Calculated properties

- beta-Ga$_{2}$O$_{3}$, Ca substitutional on Ga paired with an O vacancy, 3 Ga around the O site (mean 1.91 Å) and 6 O around the Ga site (mean 2.00 Å), M = 1 μ_B for charge 0, 0 μ_B for charge -1, charge -1 in its metastable form: r2SCAN meta-GGA (remark: one charge is never the lowest (negative U); such energies were too low in their lab check) E$_{opt}$ (vertical), electron photoionization to the conduction band from charge -1 2.02 eV
- ordered Hf$_{0.5}$Zr$_{0.5}$O$_{2}$ (space group Pc), Ta substitutional on Hf paired with interstitial H, overall spin moment 1 μB when the defect charge is -1, 0 μB when it is -2, metastable arrangement when it is -2: DD-r2SCAN (remark: a lower electronic state was found; such values missed their lab check) E$_{opt}$ (vertical), electron photoionization to the conduction band from charge -2 2.02 eV
- wurtzite AlN (space group P63mc), Cl on N's site, net spin 1 μB at charge +1 and 0 μB at charge 0, in a metastable form at charge 0: r2SCAN meta-GGA (remark: such energies were too low in their lab check) E$_{opt}$ (vertical), electron photoionization to the conduction band from charge 0 1.32 eV, vertical optical emission energy, defect to valence band, charge 0 before capture 3.58 eV
- Si, C at a substitutional site paired with Sb at a substitutional site, total spin moment of 0 μB in the +1 charge state and 1 μB in the 0 charge state: HSE06 hybrid DFT (remark: the pair isn't bound at some charges; such energies were too low in their lab check) E$_{opt}$ (vertical), electron photoionization to the conduction band from charge 0 0.60 eV, vertical optical emission energy, defect to valence band, charge 0 before capture 0.54 eV
- anatase TiO2 (space group I41/amd), vacancy of Ti, net spin 2 μB at charge 0 and 1 μB at charge -1, in a metastable form at charge 0: HSE06 hybrid DFT (remark: one charge is never the lowest (negative U); the host also self-traps holes; such energies were too low in their lab check) vertical hole photoionization energy of the defect in charge state 0 3.28 eV
- α-Al$_{2}$O$_{3}$ (space group R-3c), Pt substitutional on Al, total spin moment of 1 μB in the -4 charge state and 0 μB in the -5 charge state: HSE06 hybrid DFT (remark: it has rearranged away from the named sites; one charge is never the lowest (negative U); the same atoms are lower as another defect; an unsure charge correction; such energies were too low in their lab check) E$_{opt}$ (vertical), electron photoionization to the conduction band from charge -5 3.30 eV, vertical optical emission energy, defect to valence band, charge -5 before capture 4.81 eV
- ZnO, Os substitutional on Zn, overall spin moment 2 μB when the defect charge is +2, 3 μB when it is +1, metastable arrangement when it is +2: r2SCAN meta-GGA (remark: a lower electronic state was found; the spin is unsure; such energies were too low in their lab check) E$_{opt}$ (vertical), electron photoionization to the conduction band from charge +1 1.03 eV, vertical optical emission energy, defect to valence band, charge +1 before capture 0.23 eV
- α-quartz SiO$_{2}$ (space group P3$_{2}$21), N substitutional on O paired with interstitial Li, overall spin moment 1 μB when the defect charge is -1, 0 μB when it is -2, metastable arrangement when it is -1: DD-r2SCAN (remark: one charge is never the lowest (negative U); the pair isn't bound at some charges; such values missed their lab check) E$_{opt}$ (vertical), electron photoionization to the conduction band from charge -2 4.14 eV, vertical optical emission energy, defect to valence band, charge -2 before capture 6.44 eV
- m-ZrO$_{2}$, Ir substitutional on Zr, total spin moment of 4 μB in the +3 charge state and 3 μB in the +2 charge state: r2SCAN meta-GGA (remark: the spin is unsure; one charge would lose its carrier to a band; the host also self-traps holes; such energies were too low in their lab check) vertical hole photoionization energy of the defect in charge state +3 0.64 eV